{"formula": "Pr2InGe2", "sg": "P4/mbm, tetragonal", "xc": "r2SCAN", "lowest energy change on exchanging the positions of two dissimilar atoms [eV]": 1.05}